First-principles data

## Ru(0001) bearing 1.0 terrace F per nm², etch step *RuOF + *F → RuOF2(g) (the Ru is an adatom, and takes F from the terrace), surface unit cell of 1.01 nm²
r2SCAN+rVV10 results
zero-point correction to the activation barrier: 0.00 eV

## 2×1-reconstructed Si(100) with both atoms of each dimer terminated by one H apiece, reaction AcOH → C2H4O2* (in which the surface's Si-Si bond parts; AcOH = acetic acid), 1.18 nm² surface unit cell
optB88-vdW//r2SCAN+rVV10 results
remark: not checked against measurements
E(adsorbed products) − E(separated reactants), with the surface annealed: -0.73 eV

## t-Hf$_{0.5}$Zr$_{0.5}$O$_2$:Gd (P42/nmc) with 12.5% Gd on the cation sublattice and 3.12% charge-compensating V_O on the O sublattice, 0 GPa, Hf$_{14}$Zr$_{14}$Gd$_4$O$_{62}$ quasirandom supercell, single configuration
r2SCAN+rVV10 results
remark: the tetragonal cell is distorted, and is tetragonal only on average; nearer to cubic than to tetragonal
mean Bader net atomic charge on gadolinium: 2.22 e
mean Bader net atomic charge on hafnium: 2.73 e
mean Bader net atomic charge on zirconium: 2.70 e
mean Bader net atomic charge on oxygen: -1.37 e

## cubic SrTiO3 (Pm-3m), P on O's site
DD-RSH-CAM results
remark: an unsure finite-size correction; this method missed its lab check
(+5/+3) CTL above the VBM: 3.21 eV
(+5/+3) CTL below the CBM: 1.06 eV

## monoclinic gallium oxide, calcium substitutional on gallium, at the 4i position with 6 O nearest neighbours at 2.00 Å on average
DFT-HSE06 results
distance between Ca and its nearest neighbor O in the +1 charge state: 2.09 Å
calcium displacement from the lattice site in the +1 charge state: 0.15 Å
distance between Ca and its nearest neighbor O in the 0 charge state: 2.18 Å
calcium displacement from the lattice site in the 0 charge state: 0.10 Å
distance between Ca and its nearest neighbor O in the -1 charge state: 2.14 Å
calcium displacement from the lattice site in the -1 charge state: 0.09 Å

## the aqueous cleavage of the Ti-N bond of Ti(OOH)(OH)2-NHTi(OH)3 (a cluster model of titanium nitride in peroxide) by HF, 3 further explicit waters, etchant at 1 mol/L, a path on which the metal first binds the new group
r2SCAN-D4/SMD//B3LYP-D4 results
remark: this method missed its lab check; the metal has fewer neighbors than in many solids, so may react far more easily than its film; the metal may hold too few waters; ωB97M-V's barriers on metals are below measured ones; forms with a further bridge, which can be much lower, were left out
ΔG‡(25 °C, largest rise from reactants or any earlier minimum): 33.1 kJ/mol
log10 of the reaction rate per bond in 1/s from the Eyring equation at 25 °C with 1 M etchant: 7.0

## substitutional F at the O site in low-density amorphous InGaZnO$_4$ (ρ = 5.53 g/cm³), O site originally coordinated by Ga (1.87 Å) and three In (2.11, 2.24, 2.42 Å), E$_F$ at the CBM, referenced to ½F$_2$ and ½O$_2$
DD-PBE0 results
remark: a learned potential made the glass; not checked against measurements; one site in one model; includes a lasting rearrangement of the glass
E$_f$ (q = +1): -0.40 eV
E$_f$ (q = -1): 0.59 eV

## near-interface arsenic vacancy at the Al$_2$O$_3$/In$_{0.5}$Ga$_{0.5}$As(001) interface with cation termination, within the In$_{0.5}$Ga$_{0.5}$As layer, 7.9 Å from its lower (001) face (cation-terminated) adjoining Al$_2$O$_3$ at interface 2, first shell 2 Ga + 2 In
DFT-HSE06 results
remark: one site in one model
total spin magnetisation in charge state +1: 0.00 μB
nearest In–In spacing across the vacancy for q = +1: 3.07 Å

## clean ($\bar{1}$11) face of ZrO$_2$ in the monoclinic phase, Si atom (in C3H9Si; bonded to 3 C, and to O of the surface) of the adsorbed product of the step SiMe3(NMe2) → SiMe3* + NMe2*, at a coverage of 0.75/nm²
PBEsol ΔSCF on r2SCAN+rVV10 geometries results
remark: its lab check passed, but had no case like this; the product may have lower forms
Si 2p3/2 XPS peak position on a binding-energy scale zeroed at the adsorbate-free surface's vacuum level and calibrated with one measured line: 105.85 eV

## AlB2-type yttrium diboride (P6/mmm), r2SCAN-relaxed structure
LAK results
G/A (ballistic) across (0001): 0.521 ×10¹⁵ S/m²
G/A (ballistic) across (10$\bar{1}$0): 0.623 ×10¹⁵ S/m²
G/A (ballistic) across (11$\bar{2}$0): 0.619 ×10¹⁵ S/m²
G/A (ballistic) across (10$\bar{1}$1): 0.592 ×10¹⁵ S/m²

## a-InGaZnO (In:Ga:Zn = 1:3:6), Zn atom (bonded to 3 O and 1 H; to 4 O without the defect; 1.84 Å from the defect) at an O vacancy holding two H (charge 0; as two H on metals; the missing O was bonded to 1 Ga and 3 Zn; nearest metals Ga at 1.9 Å, Zn at 2.0 Å, Zn at 2.0 Å, Zn at 2.3 Å and Ga at 3.4 Å)
DFT-r2SCAN results
remark: such values missed their lab check; a learned potential made the glass; the sign means little, as η is near 1
nuclear quadrupole coupling constant C_Q of ⁶⁷Zn: -23.8 MHz
η$_Q$: 0.91

## gaseous InF3(thf)⁺, doublet, rearranged, cation of: trifluoro(tetrahydrofuran)indium
ωB97X-D3(BJ) results
Hirshfeld charge on In: 0.95 e
algebraically smallest Hirshfeld charge of an individual fluorine atom: -0.30 e
max. Hirshfeld charge on one F atom: -0.07 e
Hirshfeld N$_α$ − N$_β$ for the In atom: 0.01
Hirshfeld spin population on each F atom: 0.00

## bare W(110), reaction EtOH → OEt* + H* (by O-H scission; EtOH = ethanol), 1.13 nm² cell, gas at 10 Pa
transition-state theory on optB88-vdW//r2SCAN+rVV10 results
remark: r2SCAN+rVV10 missed its lab check on sticking probabilities
Arrhenius activation energy referenced to the adsorbed state at 250 °C: 0.21 eV
log10 k$_{fwd}$ (k$_{fwd}$ in s⁻¹, adsorbed reactant) at 250 °C: 10.5
base-10 logarithm of the reverse rate coefficient in s⁻¹ at 250 °C: -3.5
log10 of the fraction of impinging molecules that react at 250 °C: 0.0

## surface reaction Al(CH$_3$)$_3$* + Ti(CH$_3$)Cl$_3$* → Al(CH$_3$)$_3$Cl* + Ti(CH$_3$)Cl$_2$* on the Al-terminated γ-TiAl(110) surface
RPBE//rev-vdW-DF2 results
remark: close to its periodic image, so may depend on the cell's size; only an estimate, as no saddle converged; further bonds break past the saddle
activation barrier from reactants adsorbed at infinite separation: 1.67 eV

## N substituting for O in a TiN(111)/monoclinic HfO$_2$(001)/TiN(111) stack, site coordinated to 2 Hf and 1 Ti, 1.1 Å from the electrode's surface plane at interface 1, 6.3×10¹³ cm⁻²
DFT-HSE06 results
remark: one site in one model; the defect moves or rebonds away from this site
Bader electrons gained by the electrode from the defect: -0.96
net Bader charge of the N atom: -1.81 e

## P21/c ZrO$_2$ co-doped with 12.5% La and 6.25% Ti on the cation sublattice, charge-compensated by vacancies on 3.12% of O sites, 0 GPa, Zr$_{26}$La$_4$Ti$_2$O$_{62}$ quasirandom supercell, single configuration
DFT-r2SCAN results
remark: not checked against measurements; the polar phase is strongly distorted
total energy relative to the ferroelectric orthorhombic phase (Pca21): -11.6 meV per formula unit